Calculated properties

As measured, BiO2 (C2/c) has an optical gap of 2.0 eV (monoclinic, powder, UV-Vis diffuse reflectance). When bismuth dioxide in C2/c is calculated with G0W0 with spin-orbit coupling, the theoretical E$_{g}$ is 2.49 eV. We ran r2SCAN on NaCoH4 in Imma and found that its ρ is 3.14 g/cm^3, its energy above the convex hull of competing phases is 136 meV/atom and its cohesive energy is 2.56 eV atom⁻¹. When La1 O5 Ti1 Y1 in P2$_{1}$/c is calculated with r2SCAN, the ρ is 5.90 g/cm^3, the energy above the convex hull of competing phases is 80 meV/atom and the cohesive energy is 7.00 eV atom⁻¹. When Fe5Co4Sn in R-3m is calculated with r2SCAN, the compression modulus is 190 GPa. We ran PBEsol on FeCo3Ni3B3 in P63mc and found that its average volume per atom is 8.9 Å3/atom. We ran r2SCAN on Mg2Nb3W5 in P4/nmm and found that its average volume per atom is 17.8 Å3/atom. When C1 Cl6 Ho1 in P$\bar{1}$ is calculated with r2SCAN+rVV10, the average volume per atom is 23.6 Å3/atom. When ZnAl2Se4 (chalcopyrite type, I-4) is measured, the density is 4.37 g/cm³. We ran r2SCAN on zinc aluminum selenide in Imma and found that its ρ is 4.81 g/cm^3, its energy above the convex hull of competing phases is 139 meV/atom and its cohesive energy is 3.53 eV atom⁻¹. We ran r2SCAN on Ca2CuGe2As in R3m and found that its exothermicity of the N$_{2}$ uptake reaction is 1.55 eV per molecule and its relative mass taken up as N$_{2}$ in the first step is 7.7 %. When F7 Fe1 Ge1 in P2$_{1}$/c is calculated with r2SCAN+U+rVV10, the highest magnetic moment on any atom is 4.06 μ_B, the net magnetization is 0.00 T and the energy change from FM to the most stable non-FM ordering is -91 meV per magnetic atom. We ran r2SCAN+U fit to orders on chromium vanadate in Pmn2$_{1}$ and found that its magnon bandwidth from energy mapping is 36 meV, its Curie–Weiss temperature Θ$_{CW}$ from exchange parameters fitted to magnetic orderings is 112 K, its T$_{C}$^MFA (total-energy mapping) is 112 K and its spin stiffness D (fit to magnetic orderings) is 47 meV Å². When (N3S4)(NO3) in P21/c is calculated with rev-vdW-DF2, the ρ is 2.19 g/cm^3. We ran r2SCAN on Zr2WB2 in P4/mbm and found that its compression modulus is 209 GPa. We ran r2SCAN on F16 Li4 Sb1 Y3 in P$\bar{4}$ and found that its enthalpy of formation is -3.70 eV atom⁻¹. We ran r2SCANh on Tl2HgO2 in C2/m and found that its net magnetization is 0.00 μB/atom. When LaSc3InN5 in Cm is calculated with r2SCAN, the theoretical E$_{g}$ is 1.11 eV. We ran r2SCAN on Ba1 Ir3 La5 in Pnma and found that its average volume per atom is 35.0 Å3/atom. We ran r2SCAN on Ba1 La1 O2 in P$\bar{6}$m2 and found that its highest magnetic moment on any atom is 0.21 μ_B, its net magnetization is 0.00 T, its unsigned degree of spin polarisation at E$_{F}$ is 0.00 % and its energy change from FM to the most stable non-FM ordering is -16 meV per magnetic atom. In the lab, Cr2S3 (phase not stated) shows a formation enthalpy of -110 kcal/mol (298 K). When rhombohedral chromium(III) sulfide in R$\bar{3}$ is calculated with r2SCAN, the enthalpy of formation is -1.04 eV atom⁻¹. We ran r2SCAN on Cl1 Cr1 in I4/mmm and found that its ρ is 3.64 g/cm^3, its energy above the convex hull of competing phases is 543 meV/atom and its cohesive energy is 2.90 eV atom⁻¹. We ran r2SCAN on B2 Fe5 S1 in I4/mcm and found that its compression modulus is 169 GPa. We ran HSE06 on CaNi2O3(O2) in Pmmn and found that its net magnetization is 0.00 μB/atom. We ran r2SCAN on Al1 Mo3 N5 in Pmc2$_{1}$ and found that its ρ is 7.01 g/cm^3, its energy above the convex hull of competing phases is 56 meV/atom, its cohesive energy is 5.68 eV atom⁻¹ and its density of states at the Fermi level is 0.12 per eV per atom. We ran r2SCAN on the (021) surface of Co1 Fe1 Ni4 in Pmmm and found that its electron work function is 4.66 eV.